Compound & System & Theory & Remark & Lowest eigenvalue of the saddle-point elastic dipole tensor relative to the orientation-averaged ground state (positive for lattice expansion) [eV] & Middle eigenvalue of ΔP = P$_{saddle}$ − ⟨P$_{ground}$ state⟩, with ⟨ ⟩ the average over orientations (positive for lattice expansion) [eV] & Maximum eigenvalue of the elastic dipole difference P$_{saddle}$ − ⟨P$_{gs}$⟩, with ⟨ ⟩ the average over orientations (positive = expansive) [eV] \\
\hline
4H-SiC & Al hopping between interstitial positions, path: the lowest for long-range travel within one plane, charge +1 & GGA-PBEsol & a rival form or path lies close; not checked against measurements & -10.7 & -3.8 & 18.1 \\
monoclinic HfO$_{2}$ & N hopping between interstitial positions, path: the lowest for long-range travel within one plane, charge +3 & GGA-PBEsol & not checked against measurements & 2.2 & 6.3 & 14.5 \\
β-Si$_{3}$N$_{4}$ & H hopping between interstitial positions, path: the lowest for long-range travel along one line, charge +1 & r²SCAN & not checked against measurements & -9.0 & -1.9 & 6.5 \\